DFT results

ZnCd<sub>3</sub>SSe<sub>2</sub>Te (space group Cm, monoclinic), uniaxially strained by +3% along [010], zero transverse strain
functional: PET-OMat-S (machine-learned potential)
remark: without LO-TO splitting
maximum zone-center phonon frequency (no LO-TO splitting): 240 1/cm